PBEsol run on CdAl4P4Te (space group R3m) finished: lowest q = 0 optical phonon frequency ν_opt (minus sign if imaginary) = 27.93 cm⁻¹
LDA run on B2 NiAl (space group Pm-3m), +2% uniaxial strain along [110], other dimensions held finished: lowest q = 0 optical phonon frequency ν_opt (minus sign if imaginary) = 282.2 cm⁻¹
r2SCAN run on Ca2ZnSSe2 (space group Cmc21) finished: lowest q = 0 optical phonon frequency ν_opt (minus sign if imaginary) = 69.50 cm⁻¹, average ε∞ = 4.488, direction-averaged n(0) = 2.118
HSE06 run on ordered Cd0.75Zn0.25Se (space group R3m, no. 160), at 4 GPa finished: lowest q = 0 optical phonon frequency ν_opt (minus sign if imaginary) = 24.66 cm⁻¹